Computed values

Crystal  System  Theory  Remark  Result
the reaction Rh(EtCp)(chd)* → Rh(cyclo[C(CHCH3)CHCHCHCH])(chd)* + H* on Rh(111) precovered with 1.3 (EtCp) per nm²  1.57 nm² cell, chd: 1,3-cyclohexadiene  RPBE//rev-vdW-DF2  the reactant is unbound in this method, so this means little  activation barrier relative to the adsorbed reactant 0.71 eV
HCOOH* → CHOH* + O* on Ru(0001) precovered with 11.8 F/nm²  surface cell area 1.02 nm²  rev-vdW-DF2  this method missed its lab check on clean surfaces' barriers  activation barrier relative to the adsorbed reactant 1.71 eV; reverse E$_a$ relative to isolated adsorbed products 0.49 eV; energy of the activated complex relative to the reactant in the gas phase 0.36 eV; coverage-induced shift of the transition-state energy from its clean-surface value, both relative to the gas phase 0.62 eV
reaction IrCp(CO)2* → Ir(CO)2* + (Cp)* on Ir(111) precovered with 5.6 CO per nm²  surface cell area 1.61 nm²  rev-vdW-DF2  this method missed its lab check on clean surfaces' barriers; an adsorbate's ring lies on the surface, and has nearly left its metal  activation barrier relative to the adsorbed reactant 0.52 eV
surface reaction RuCl₄* → RuCl₃* + Cl* on aluminum-terminated RuAl(100) precovered with 2.8 CH₃CH(CH₂)CH₃/nm²  slab area 1.07 × 10⁻¹⁴ cm² per cell  r2SCAN+rVV10//rev-vdW-DF2  the same calculation in rev-vdW-DF2 missed its lab check on clean surfaces' barriers; the layer rearranges into a higher form than its reference, and a lower one may exist; may be bound too weakly, as this method favours another spin  activation barrier relative to the adsorbed reactant 0.41 eV
reaction Mo(CH2CHCH2)Cp(CO)2* → Mo(CH2CCH2)Cp(CO)2* + H* on Mo(321) precovered with 1.8 (Cp) per nm²  surface cell area 1.67 nm²  RPBE//rev-vdW-DF2  an adsorbate's ring lies on the surface, and has nearly left its metal; it may split as it lands  activation barrier relative to the adsorbed reactant 1.03 eV